tetragonal (P42/nmc) HfO2 with Bi on 12.5% of the cation sites and compensating vacancies on 3.12% of the O sites, stress-free, one quasi-random Hf28Bi4O62 cell by r2SCAN+rVV10 (remark: the tetragonal cell is distorted, and is tetragonal only on average) => effective coordination number of bismuth 5.8, average bond distance of Bi to its bonded neighbors 2.309 Å, effective coordination number of hafnium 6.6, average bond distance of Hf to its bonded neighbors 2.133 Å, effective coordination number of oxygen 3.3, average bond distance of O to its bonded neighbors 2.144 Å
rutile TiO2 with 1 Bi for Ti and 1 F for O in 8 formula units, lowest arrangement found, stress-free, space group Cm by r2SCAN+rVV10 (remark: not checked against measurements) => Bi effective coordination number 6, maximum Bi displacement from the ideal position 0.10 Å, maximum O displacement from the ideal position 0.35 Å, maximum F displacement from the ideal position 0.12 Å
polar orthorhombic (Pca21) ZrO2 with Bi on 18.8% of the cation sites and compensating vacancies on 4.69% of the O sites, unstressed, disorder represented by a single Zr26Bi6O61 quasirandom cell by r2SCAN+rVV10 (remark: a more distorted form of the stress-free polar phase is lower) => effective coordination number of bismuth 5.3, average bond distance of Bi to its bonded neighbors 2.285 Å, effective coordination number of zirconium 6.4, average bond distance of Zr to its bonded neighbors 2.136 Å, effective coordination number of oxygen 3.2, average bond distance of O to its bonded neighbors 2.150 Å